DFT results

- Al₃PAsSb (space group Cm): GGA-PBEsol (remark: without LO-TO splitting) maximum zone-center phonon frequency (no LO-TO splitting) 413 cm^-1
- HfTaIn₄ (space group P4/mmm): HISS+SOC compression modulus 97 GPa
- TiV₅C₃ (space group R3): GGA-PBEsol (remark: without LO-TO splitting) maximum zone-center phonon frequency (no LO-TO splitting) 717 cm^-1
- Pd₆GeSi₂ (space group P6̄2m): optB86b-vdW+SOC density of states within about 0.2 eV of the Fermi energy 0.200 states/eV per atom
- PtAlGe (space group F-43m): PET-OMAD-S (machine-learned potential) aggregate compressional wave velocity VP 4.035 km/s, shear sound speed (polycrystalline) 1.556 km/s, θD from the mean sound velocity 203.5 K
- MgY₄Se₇ (space group Cm), +3% uniaxial deformation along [010], cell otherwise fixed: MACE-MPA-0 (machine-learned potential) energy difference ΔE with respect to the unstrained lattice 7.765 meV/atom, applied uniaxial stress (σ > 0 for tension) 3.158 GPa
- CoNiAl2 (space group P4/mmm): HSE lowest zone-center optical phonon frequency (negative if imaginary) 180.5 cm^-1
- ThCr2Si2-type GdIr₂Si₂, +2% (001) biaxial strain: HSE atomic volume 16.9 Å³/atom
- TaVMo2 (space group C2/m): r²SCAN ⟨dNN⟩ (V site, 8-fold coordination) 2.727 Å
- BeTe (beryllium telluride) (space group P4₂/mnm), ε_[110] = +1%, uniaxial: GGA-PBEsol atomic volume 23.2 Å³/atom
- Zr₂TaIr (space group P4₂/mmc): PET-MAD-S 1.6 (machine-learned potential) lowest zone-center optical phonon frequency (negative if imaginary) 76.07 cm^-1
- ordered CuAlS₀.₅Se₁.₅ (space group C2): GGA-PBEsol compression modulus 77 GPa
- CuPd₃Ni₄ (space group R3̄m): EAM (force field) single-crystal elastic constant C44 42.17 GPa, ω_max(Γ) of the simulation cell 275.2 cm^-1, ΔH_mix relative to PdNi (R3̄m) and CuNi (R3̄m) 3.726 meV/atom, Poisson's ratio from the Hill-averaged bulk and shear moduli 0.347, aggregate compressional wave velocity VP 4.506 km/s, shear sound speed (polycrystalline) 2.181 km/s
- Sr₂Cr₂OS₂F₂ (space group I4/mmm), at a pressure of 12 GPa: r²SCAN density of states within about 0.2 eV of the Fermi energy 0.252 states/eV per atom, spin polarization around the Fermi energy 76.71 %, maximum local spin moment 3.110 μB
- K₃Tl₂InI₆ (space group Cm): MS2 (remark: doubtful: it includes the strain energy of another functional's geometry) ΔH_mix relative to KTlI₂ (R3m) and KInI₂ (R3m) -0.008 meV/atom
- Mg4HgTe5 (space group R3m): GGA-PBEsol lowest zone-center optical phonon frequency (negative if imaginary) 18.65 cm^-1
- HgAlPSe (space group R3m): GGA-PBEsol θD from the mean sound velocity 250.4 K
- AgCoSe2 (space group I-42d): MACE-MPA-0 (machine-learned potential) lowest zone-center optical phonon frequency (negative if imaginary) 35.29 cm^-1
- Pb₂Sb₂STe₄ (space group R3m): LDA single-crystal elastic constant C13 27.50 GPa, single-crystal elastic constant C33 50.68 GPa, single-crystal elastic constant C44 4.33 GPa, Poisson's ratio from the Hill-averaged bulk and shear moduli 0.381
- MgGeP₂ (magnesium germanium diphosphide) (space group P4̄m2): HSE03 atomic volume 21.9 Å³/atom
- In₂CoNiSb₂ (space group R3m), -0.5% (101̄0) biaxial strain: GGA-PBEsol lowest zone-center optical phonon frequency (negative if imaginary) 75.70 cm^-1
- ordered Cd₀.₅Hg₀.₅S₀.₅Se₀.₅ (space group Pmm2): r²SCAN lowest zone-center optical phonon frequency (negative if imaginary) 26.26 cm^-1, lattice thermal conductivity (κxx + κyy + κzz)/3 at 300 K 1.167 W m⁻¹ K⁻¹, Tr(κL)/3 at 300 K with zero isotopic mass variance 1.176 W m⁻¹ K⁻¹
- Hf₃SSe₅ (space group P3m1), at a pressure of 2 GPa: rVV10 (remark: without LO-TO splitting) maximum zone-center phonon frequency (no LO-TO splitting) 298 cm^-1
- LaAg2Ga2 (space group I4/mmm): r²SCAN lattice parameter a 4.489 Å, lattice constant c 10.45 Å, density ρ 7.790 g cm⁻³, average nearest-neighbor distance 2.714 Å
- Ba₂AgP (space group R3̄m): GGA-PBEsol CBM effective mass 0.28 m_e
- Hf₄CO₃ (space group P4/mmm), lattice fixed to that of Hf₄CN₃: r²SCAN average nearest-neighbor distance 2.254 Å, ⟨dNN⟩ (O site, 6-fold coordination) 2.281 Å
- In₅N₂PAs₂ (space group R3m), +1.6% (0001) biaxial strain: PET-OMAD-S (machine-learned potential) atomic volume 22.6 Å³/atom
- ZnInGaSe3Te (space group P1): r²SCAN hole effective mass mh* harmonically averaged over directions 0.328 m_e
- MgLa2ZrO6 (space group R3): SevenNet-l3i5 (machine-learned potential) (remark: without LO-TO splitting) maximum zone-center phonon frequency (no LO-TO splitting) 657 cm^-1
- Li3MgZn6Al2 (space group R3m): HSE (remark: doubtful) ΔH_mix relative to Mg₂Zn₃Al (R3̄m) and Li₂Zn₃Al (R3̄m) -17.19 meV/atom
- V₆Al₂C (space group Immm): GGA-PBEsol θD from the mean sound velocity 563.0 K
- CaNiPd (space group Imma): r²SCAN ρ(300 K) 22.6 μΩ cm